DFT results

Compound & System & Theory & Remark & Result \\
\hline
S_Si at the abrupt SiO$_{2}$/Si(111) interface & at a coverage of 1.95 × 10¹⁴ atoms cm⁻² & r2SCAN & another sort of site lies lower; energies inside the oxide are probably several eV too high; a lone dopant may differ; an idealized interface; this method failed its lab check & substitutional impurity energy on the oxygen site in the bulk region of SiO$_{2}$, referenced to the principal interface site -0.98 eV; substitutional impurity energy on the silicon site in the bulk region of SiO$_{2}$, referenced to the principal interface site 8.26 eV \\
Ge substituting for Si at the TiN(001)/Si(001) interface & at a coverage of 1.35 × 10¹⁴ atoms cm⁻² & HSE06 & an idealized interface; the same calculation in r2SCAN failed its lab check & relative energy when substituting for Si in the bulk-like region of Si (main interface site = 0) 0.15 eV; solute energy relative to the main interface site (Si site, third atomic layer on the Si side) 0.08 eV; energy of the substitutional solute in the first atomic layer on the Si side, relative to the primary interface site 0.00 eV \\
B in place of Si at the interface of Er3Si5(11-21) on Si(001) & 1.69×10¹⁴ per cm² & r2SCAN & another sort of site lies lower; a lone dopant may differ; an idealized interface; this method failed its lab check & relative energy when substituting for Si in the bulk-like region of Si (main interface site = 0) 0.70 eV; energy at the substitutional site in the seventh Si atomic layer relative to the main interface site 0.63 eV; solute energy relative to the main interface site (Si site, third atomic layer on the Si side) 0.35 eV; energy of the substitutional solute in the first atomic layer on the Si side, relative to the primary interface site 0.19 eV; E(Si site, 1st atomic layer of Er$_{3}$Si$_{5}$) − E(main interface site) 0.20 eV; substitutional impurity energy on the silicon site in the second atomic plane of Er$_{3}$Si$_{5}$, referenced to the principal interface site 0.14 eV \\
NiSi(100)/Si(111) contact with C dopant atoms on interfacial Si sites & at a coverage of 1.3 × 10¹⁴ atoms cm⁻² & r2SCAN & another sort of site lies lower; the contact is strongly strained; an idealized interface; this method failed its lab check & relative energy when substituting for Si in the bulk-like region of Si (main interface site = 0) 0.33 eV; energy at the substitutional site in the sixth Si atomic layer relative to the main interface site 0.26 eV; solute energy relative to the main interface site (Si site, third atomic layer on the Si side) 0.17 eV; energy at the substitutional site in the second Si atomic layer relative to the main interface site 0.00 eV; energy of the substitutional solute in the first atomic layer on the Si side, relative to the primary interface site 0.16 eV; relative energy of the interface interstitial (main interface site as zero) -0.24 eV \\
TiC(111)/4H-SiC(000$\bar{1}$) contact with interfacial N_C substitution & at a coverage of 3.05 × 10¹⁴ atoms cm⁻² & r2SCAN & a lone dopant may differ; an idealized interface; this method failed its lab check on Si and Ge & energy difference between the impurity substituting for C in the 4H-SiC bulk region and the impurity at the main interface site (bulk minus interface) 1.92 eV; energy difference between the impurity on an C site in the fifth atomic layer of 4H-SiC and at the main interface site, E$_{layer}$ 5 − E$_{interface}$ 1.84 eV; E(C site, 3rd atomic layer of 4H-SiC) − E(main interface site) 1.64 eV; ΔE for C-site substitution in atomic layer 1 of 4H-SiC, referenced to the main interface site 1.48 eV; substitutional impurity energy on the carbon site in the second atomic plane of TiC, referenced to the principal interface site 0.00 eV; substitutional impurity energy on the carbon site in the bulk region of TiC, referenced to the principal interface site -0.58 eV \\
TiSi(001)/Si(111) contact with S dopant atoms on interfacial Si sites & at a coverage of 1.95 × 10¹⁴ atoms cm⁻² & r2SCAN & the contact is strongly strained; a lone dopant may differ; an idealized interface; this method failed its lab check & relative energy when substituting for Si in the bulk-like region of Si (main interface site = 0) 1.94 eV; energy at the substitutional site in the sixth Si atomic layer relative to the main interface site 1.88 eV; solute energy relative to the main interface site (Si site, third atomic layer on the Si side) 1.93 eV; energy at the substitutional site in the second Si atomic layer relative to the main interface site 1.58 eV; energy of the substitutional solute in the first atomic layer on the Si side, relative to the primary interface site 0.78 eV; E(Si site, 1st atomic layer of TiSi) − E(main interface site) 0.00 eV \\
substitutional Sb impurity (As or P site) at the In$_{0.5}$Ga$_{0.5}$P/GaAs(001) interface & at a coverage of 1.56 × 10¹⁴ atoms cm⁻² & r2SCAN & - & substitutional impurity energy on the arsenic site in the bulk region of GaAs, referenced to the principal interface site 0.00 eV; energy change on moving the impurity from the main interface site to the As site in the 7th atomic layer of GaAs 0.00 eV; energy of the impurity replacing As in the third atomic layer of GaAs with respect to the main interface site 0.00 eV; E(As site, 1st atomic layer of GaAs) − E(main interface site) 0.06 eV; substitutional impurity energy on the phosphorus site in the second atomic plane of In$_{0.5}$Ga$_{0.5}$P, referenced to the principal interface site 0.12 eV; substitutional impurity energy on the phosphorus site in the bulk region of In$_{0.5}$Ga$_{0.5}$P, referenced to the principal interface site 0.14 eV \\
In substituting for Si at the Si(001)/SiO$_{2}$ interface (graded model) & at a coverage of 1.69 × 10¹⁴ atoms cm⁻² & HSE06 & energies inside the insulator are largely the cost of charging the slab; a lone dopant may differ; an idealized interface; this method failed its lab check & relative energy when substituting for Si in the bulk-like region of Si (main interface site = 0) 0.42 eV; solute energy relative to the main interface site (Si site, third atomic layer on the Si side) 0.16 eV; energy at the substitutional site in the second Si atomic layer relative to the main interface site 0.00 eV \\
HfSi$_{2}$(010)/Si(001) contact with C dopant atoms on interfacial Si sites & at a coverage of 1.69 × 10¹⁴ atoms cm⁻² & HSE06 & another sort of site lies lower; the contact is strongly strained; a lone dopant may differ; an idealized interface; the same calculation in r2SCAN failed its lab check & relative energy when substituting for Si in the bulk-like region of Si (main interface site = 0) 0.32 eV; solute energy relative to the main interface site (Si site, third atomic layer on the Si side) 0.27 eV; energy of the substitutional solute in the first atomic layer on the Si side, relative to the primary interface site 0.00 eV; relative energy of the interface interstitial (main interface site as zero) -0.25 eV; substitutional impurity energy on the silicon site in the bulk region of HfSi$_{2}$, referenced to the principal interface site 1.34 eV \\
substitutional N on the Sb site at the InAs/GaSb(001) interface & at a coverage of 1.33 × 10¹⁴ atoms cm⁻² & HSE06 & - & substitutional impurity energy on the antimony site in the bulk region of GaSb, referenced to the principal interface site 0.27 eV; E(Sb site, 1st atomic layer of GaSb) − E(main interface site) 0.00 eV \\
Mo substituting for Ti at the TiSi(101)/Si(001) interface & at a coverage of 1.69 × 10¹⁴ atoms cm⁻² & r2SCAN & an idealized interface; this method failed its lab check & energy of an interstitial in Si away from the interface, relative to the main interface site 3.18 eV; E(Ti site, 1st atomic layer of TiSi) − E(main interface site) 0.33 eV; substitutional impurity energy on the titanium site in the second atomic plane of TiSi, referenced to the principal interface site 0.00 eV; energy of the impurity replacing Ti in the third atomic layer of TiSi with respect to the main interface site 0.27 eV; substitutional impurity energy on the titanium site in the bulk region of TiSi, referenced to the principal interface site 0.11 eV \\
interfacial Al occupying the Si site in the C54-TiSi$_{2}$(010)/Si(001) contact & at a coverage of 1.35 × 10¹⁴ atoms cm⁻² & r2SCAN & the contact is strongly strained; an idealized interface; this method failed its lab check & relative energy when substituting for Si in the bulk-like region of Si (main interface site = 0) 1.66 eV; energy at the substitutional site in the seventh Si atomic layer relative to the main interface site 1.45 eV; solute energy relative to the main interface site (Si site, third atomic layer on the Si side) 0.75 eV; energy at the substitutional site in the second Si atomic layer relative to the main interface site 0.39 eV; energy of the substitutional solute in the first atomic layer on the Si side, relative to the primary interface site 0.00 eV; impurity energy on the silicon sublattice deep inside the C54-TiSi$_{2}$ layer, measured from the main interface site 0.83 eV \\
Ge_Si substitutional defect at the interface between Al(001) and Si(001) & at a coverage of 1.69 × 10¹⁴ atoms cm⁻² & HSE06 & the contact is strongly strained; an idealized interface; the same calculation in r2SCAN failed its lab check & relative energy when substituting for Si in the bulk-like region of Si (main interface site = 0) 0.18 eV; solute energy relative to the main interface site (Si site, third atomic layer on the Si side) 0.17 eV; energy of the substitutional solute in the first atomic layer on the Si side, relative to the primary interface site 0.00 eV \\
Al substituting for Si at the Si(110)/SiO$_{2}$ interface (graded model) & at a coverage of 1.59 × 10¹⁴ atoms cm⁻² & r2SCAN & a nearly equal site gives another shift; energies inside the insulator are largely the cost of charging the slab; an idealized interface; this method failed its lab check & relative energy when substituting for Si in the bulk-like region of Si (main interface site = 0) 0.85 eV; ΔE vs. main interface site (Si site, atomic layer 5 of Si) 0.85 eV; energy at the substitutional site in the second Si atomic layer relative to the main interface site 0.70 eV; energy of the substitutional solute in the first atomic layer on the Si side, relative to the primary interface site 0.00 eV; substitutional impurity energy on the silicon site in the bulk region of SiO$_{2}$, referenced to the principal interface site 1.81 eV \\
Ga substituting for Si at the Si(111)/SiO$_{2}$ interface (graded model) & at a coverage of 1.95 × 10¹⁴ atoms cm⁻² & HSE06 & energies inside the insulator are largely the cost of charging the slab; an idealized interface; this method failed its lab check & relative energy when substituting for Si in the bulk-like region of Si (main interface site = 0) 0.06 eV; solute energy relative to the main interface site (Si site, third atomic layer on the Si side) 0.00 eV \\
Ga in place of Si at the interface of NiSi(100) on Si(111) & 1.3×10¹⁴ per cm² & r2SCAN & the contact is strongly strained; an idealized interface; this method failed its lab check & energy of the impurity replacing Si in the third atomic layer of NiSi with respect to the main interface site 0.13 eV; substitutional impurity energy on the silicon site in the bulk region of NiSi, referenced to the principal interface site 0.40 eV \\
Ti$_{5}$Si$_{3}$(0001) contact on Si$_{0.5}$Ge$_{0.5}$(111) with Ga at the Ge or Si site of the interface & at a coverage of 1.88 × 10¹⁴ atoms cm⁻² & r2SCAN & another sort of site lies lower; the contact is strongly strained; an idealized interface; this method failed its lab check & substitutional impurity energy on the germanium site in the bulk region of Si$_{0.5}$Ge$_{0.5}$, referenced to the principal interface site 0.82 eV; substitutional impurity energy on the silicon site in the bulk region of Si$_{0.5}$Ge$_{0.5}$, referenced to the principal interface site 0.77 eV; ΔE (replacing Si in Si$_{0.5}$Ge$_{0.5}$ atomic layer 6, with respect to the main interface site) 0.69 eV; energy of the impurity replacing Ge in the third atomic layer of Si$_{0.5}$Ge$_{0.5}$ with respect to the main interface site 0.33 eV; substitutional impurity energy on the silicon site in the second atomic plane of Si$_{0.5}$Ge$_{0.5}$, referenced to the principal interface site 0.00 eV; substitutional impurity energy on the germanium site in the second atomic plane of Si$_{0.5}$Ge$_{0.5}$, referenced to the principal interface site 0.13 eV \\
H in an interfacial interstitial site of the Ge-on-Si(110) heterostructure & at a coverage of 1.59 × 10¹⁴ atoms cm⁻² & HSE06 & - & energy of an interstitial in Si away from the interface, relative to the main interface site -0.04 eV; relative energy of the interface interstitial (main interface site as zero) 0.00 eV; energy of an interstitial in Ge away from the interface, relative to the main interface site -0.06 eV \\
Ge-for-Ga substitution at the Pt/GaN interface, Pt(311) on GaN(10$\bar{1}$0) & at a coverage of 2.02 × 10¹⁴ atoms cm⁻² & HSE06 & a lone dopant may differ; an idealized interface; the same calculation in r2SCAN failed its lab check on Si and Ge & substitutional impurity energy on the gallium site in the bulk region of GaN, referenced to the principal interface site 1.92 eV; energy of the impurity replacing Ga in the third atomic layer of GaN with respect to the main interface site 0.45 eV; substitutional impurity energy on the gallium site in the second atomic plane of GaN, referenced to the principal interface site 0.09 eV; E(Ga site, 1st atomic layer of GaN) − E(main interface site) 0.00 eV \\
C_Si at the abrupt SiO$_{2}$/Si(110) interface & at a coverage of 1.59 × 10¹⁴ atoms cm⁻² & r2SCAN & energies inside the oxide are probably several eV too high; an idealized interface; this method failed its lab check & relative energy when substituting for Si in the bulk-like region of Si (main interface site = 0) 0.32 eV; ΔE vs. main interface site (Si site, atomic layer 5 of Si) 0.29 eV; solute energy relative to the main interface site (Si site, third atomic layer on the Si side) 0.16 eV; energy at the substitutional site in the second Si atomic layer relative to the main interface site 0.00 eV; energy of the substitutional solute in the first atomic layer on the Si side, relative to the primary interface site 0.39 eV; substitutional impurity energy on the silicon site in the bulk region of SiO$_{2}$, referenced to the principal interface site 5.57 eV \\
interfacial Sn impurity occupying the Al, Ga or In site in the In$_{0.5}$Al$_{0.5}$As-on-In$_{0.5}$Ga$_{0.5}$As(001) heterostructure & at a coverage of 1.44 × 10¹⁴ atoms cm⁻² & r2SCAN & - & E(Al site, 1st atomic layer of In$_{0.5}$Al$_{0.5}$As) − E(main interface site) 0.06 eV; substitutional impurity energy on the aluminum site in the bulk region of In$_{0.5}$Al$_{0.5}$As, referenced to the principal interface site 0.12 eV; substitutional impurity energy on the indium site in the bulk region of In$_{0.5}$Al$_{0.5}$As, referenced to the principal interface site 0.09 eV \\
interfacial C occupying the Si site in the C54-TiSi$_{2}$(010)/Si(001) contact & at a coverage of 1.35 × 10¹⁴ atoms cm⁻² & HSE06 & another sort of site lies lower; the contact is strongly strained; an idealized interface; the same calculation in r2SCAN failed its lab check & relative energy when substituting for Si in the bulk-like region of Si (main interface site = 0) 1.09 eV; solute energy relative to the main interface site (Si site, third atomic layer on the Si side) 0.55 eV; energy at the substitutional site in the second Si atomic layer relative to the main interface site 0.00 eV; relative energy of the interface interstitial (main interface site as zero) -0.38 eV; impurity energy on the silicon sublattice deep inside the C54-TiSi$_{2}$ layer, measured from the main interface site 3.25 eV \\
tin occupying the germanium site at the interface of GaAs grown on (001)-oriented germanium & at a coverage of 1.55 × 10¹⁴ atoms cm⁻² & r2SCAN & - & relative energy when substituting for Ge in the bulk-like region of Ge (main interface site = 0) 0.20 eV; energy at the substitutional site in the seventh Ge atomic layer relative to the main interface site 0.20 eV; solute energy relative to the main interface site (Ge site, third atomic layer on the Ge side) 0.17 eV; energy at the substitutional site in the second Ge atomic layer relative to the main interface site 0.32 eV; energy of the substitutional solute in the first atomic layer on the Ge side, relative to the primary interface site 0.00 eV \\
Sc$_{3}$Si$_{5}$(11$\bar{2}$0)/Si(001) contact with Se dopant atoms on interfacial Si sites & at a coverage of 1.12 × 10¹⁴ atoms cm⁻² & HSE06 & an idealized interface; the same calculation in r2SCAN failed its lab check & relative energy when substituting for Si in the bulk-like region of Si (main interface site = 0) 3.00 eV; solute energy relative to the main interface site (Si site, third atomic layer on the Si side) 2.59 eV; energy of the impurity replacing Si in the third atomic layer of Sc$_{3}$Si$_{5}$ with respect to the main interface site 0.00 eV; substitutional impurity energy on the silicon site in the bulk region of Sc$_{3}$Si$_{5}$, referenced to the principal interface site 0.71 eV \\
As in place of Si at the interface of Ti5Si3(10-11) on Si(001) & 1.69×10¹⁴ per cm² & r2SCAN & another sort of site lies lower; the contact is strongly strained; an idealized interface; this method failed its lab check & relative energy when substituting for Si in the bulk-like region of Si (main interface site = 0) 1.12 eV; energy at the substitutional site in the seventh Si atomic layer relative to the main interface site 1.08 eV; solute energy relative to the main interface site (Si site, third atomic layer on the Si side) 0.76 eV; energy of the substitutional solute in the first atomic layer on the Si side, relative to the primary interface site 0.56 eV; substitutional impurity energy on the silicon site in the second atomic plane of Ti$_{5}$Si$_{3}$, referenced to the principal interface site 0.60 eV; relative energy E$_{rel}$ at the silicon site in the 4th atomic plane of Ti$_{5}$Si$_{3}$ (main interface site as reference) 0.00 eV \\
substitutional Mn on the Ga site at the InAs/GaSb(001) interface & at a coverage of 1.33 × 10¹⁴ atoms cm⁻² & HSE06 & - & substitutional impurity energy on the gallium site in the bulk region of GaSb, referenced to the principal interface site 0.02 eV; relative energy E$_{rel}$ at the gallium site in the 4th atomic plane of GaSb (main interface site as reference) 0.02 eV; substitutional impurity energy on the gallium site in the second atomic plane of GaSb, referenced to the principal interface site 0.00 eV \\
Cu as an interstitial at the interface of Ge on Si(001) & 1.69×10¹⁴ per cm² & HSE06 & another sort of site lies lower & energy of an interstitial in Si away from the interface, relative to the main interface site -0.03 eV; relative energy of the interface interstitial (main interface site as zero) 0.00 eV; energy at the substitutional site in the second Ge atomic layer relative to the main interface site -0.16 eV; energy of an interstitial in Ge away from the interface, relative to the main interface site 0.38 eV \\
Ti dopant on the interfacial Ni site of the NiSi$_{2}$(001)/Si(001) contact & at a coverage of 1.69 × 10¹⁴ atoms cm⁻² & r2SCAN & another sort of site lies lower; an idealized interface; this method failed its lab check & energy of an interstitial in Si away from the interface, relative to the main interface site 0.64 eV; E(Ni site, 1st atomic layer of NiSi$_{2}$) − E(main interface site) 0.00 eV; substitutional impurity energy on the silicon site in the second atomic plane of NiSi$_{2}$, referenced to the principal interface site -1.42 eV; energy of the impurity replacing Ni in the third atomic layer of NiSi$_{2}$ with respect to the main interface site 0.37 eV; substitutional impurity energy on the nickel site in the bulk region of NiSi$_{2}$, referenced to the principal interface site 0.06 eV; substitutional impurity energy on the silicon site in the bulk region of NiSi$_{2}$, referenced to the principal interface site -1.43 eV \\
substitutional Zn impurity (Al or Ga site) at the Al$_{0.25}$Ga$_{0.75}$As/GaAs(001) interface & at a coverage of 1.56 × 10¹⁴ atoms cm⁻² & r2SCAN & - & substitutional impurity energy on the gallium site in the bulk region of GaAs, referenced to the principal interface site -0.02 eV; energy change on moving the impurity from the main interface site to the Ga site in the 7th atomic layer of GaAs -0.02 eV; energy of the impurity replacing Ga in the third atomic layer of GaAs with respect to the main interface site 0.00 eV; E(Ga site, 1st atomic layer of GaAs) − E(main interface site) 0.02 eV; substitutional impurity energy on the gallium site in the second atomic plane of Al$_{0.25}$Ga$_{0.75}$As, referenced to the principal interface site 0.03 eV; substitutional impurity energy on the aluminum site in the second atomic plane of Al$_{0.25}$Ga$_{0.75}$As, referenced to the principal interface site 0.02 eV \\
Sb in place of Si at the interface of TiSi(001) on Si(111) & 1.95×10¹⁴ per cm² & r2SCAN & the contact is strongly strained; an idealized interface; this method failed its lab check & substitutional impurity energy on the silicon site in the second atomic plane of TiSi, referenced to the principal interface site 0.60 eV; substitutional impurity energy on the silicon site in the bulk region of TiSi, referenced to the principal interface site 1.05 eV \\
interfacial S_Ge or S_Si defect in the Ge/Si(111) heterostructure & at a coverage of 1.95 × 10¹⁴ atoms cm⁻² & r2SCAN & - & relative energy when substituting for Ge in the bulk-like region of Ge (main interface site = 0) 0.49 eV \\
interfacial P_Ge or P_Si defect in the Ge/Si(111) heterostructure & at a coverage of 1.95 × 10¹⁴ atoms cm⁻² & r2SCAN & - & relative energy when substituting for Si in the bulk-like region of Si (main interface site = 0) -0.02 eV; energy at the substitutional site in the sixth Si atomic layer relative to the main interface site -0.02 eV; solute energy relative to the main interface site (Si site, third atomic layer on the Si side) 0.00 eV; energy at the substitutional site in the second Si atomic layer relative to the main interface site 0.04 eV; energy of the substitutional solute in the first atomic layer on the Si side, relative to the primary interface site 0.14 eV; energy of the substitutional solute in the first atomic layer on the Ge side, relative to the primary interface site 0.16 eV \\